LDA predicts that Cd_Ga in indium gallium aluminum oxide (InGaAl2O6) [R3, rhombohedral] (1-in-4 replacement) (remark: doubtful: it includes the strain energy of another functional's geometry) has a ΔE_sub of 4.21 eV.

vdW-DF predicts that Nb_Cu in copper (1-in-27 replacement) (remark: doubtful: it includes the strain energy of another functional's geometry) has a ΔE_sub of 1.39 eV.

PET-OMat-S (machine-learned potential) gives Li_Zn in indium gallium zinc oxide [R3m, rhombohedral] (1-in-4 replacement) a ΔE_sub of 0.50 eV.

PET-OMat-S (machine-learned potential) predicts that Cd_Al in magnesium scandium aluminum oxide (MgScAlO4) [R3m, rhombohedral] (1-in-4 replacement) has a ΔE_sub of 6.87 eV.

PBE predicts that Mg substituting for Na in nitratine (NaNO3) [R-3c] (1 in 8) (remark: doubtful: it includes the strain energy of another functional's geometry) has a ΔE_sub of 0.22 eV.

LDA predicts that As_C (next to 4 Ta) in TaSiC2 [P3m1, trigonal] (1-in-16 replacement) (remark: doubtful: it includes the strain energy of another functional's geometry) has a ΔE_sub of 1.32 eV.

PBE+D3(BJ) gives Bi_Te in hafnium(IV) telluride [P-3m1, trigonal] (1-in-18 replacement) a ΔE_sub of 1.48 eV.

PET-OMAD-S (machine-learned potential) predicts that Ga_Zn in intermetallic VZn3 [Pm-3m, cubic] (1-in-24 replacement) has a ΔE_sub of -0.57 eV.

LDA predicts that Sn_Al in scandium indium aluminum oxide (Sc2InAlO6) [R3, rhombohedral] (1-in-4 replacement) (remark: doubtful) has a ΔE_sub of 5.53 eV.

PBEsol gives As_P in high-temperature tetragonal niobyl phosphate (1-in-4 replacement) (remark: doubtful) a ΔE_sub of 4.28 eV.

PBEsol predicts that Au_Pt (12-fold site) in platinum mercury phosphide (Pt5HgP) [P4/mmm, tetragonal] (1-in-20 replacement) has a ΔE_sub of 0.01 eV.

PET-OMat-S (machine-learned potential) gives P_Se (4-fold site) in titanium selenide (Ti3Se4) [P63/m, hexagonal] (1-in-16 replacement) a ΔE_sub of 0.93 eV.

PBEsol gives Si_Ga in InGa2As2Sb [Cm, monoclinic] ((001) biaxial strain ε∥ = -1% (ordered-cell indexing), 1 of 10 sublattice sites) (remark: doubtful) a ΔE_sub of 0.94 eV.

PBE gives Al_Si (next to 2 Ge, 3 Si, 2 V and 3 W) in VW2Ge3Si3 [Cm, monoclinic] (1-in-9 replacement) (remark: doubtful: it includes the strain energy of another functional's geometry) a ΔE_sub of 0.14 eV.

PBE+D3(BJ) gives As substituting for Se (site 3 of 6) in Pt4SSe6Te [P3m1] (1 in 24) a ΔE_sub of 0.16 eV.

PET-OMAD-S (machine-learned potential) gives Cl_Se (site 2 of 4) in niobium tungsten molybdenum selenide (Nb2WMoSe8) [Pmm2, orthorhombic] (1-in-16 replacement) (remark: doubtful: it includes the strain energy of another functional's geometry) a ΔE_sub of -0.94 eV.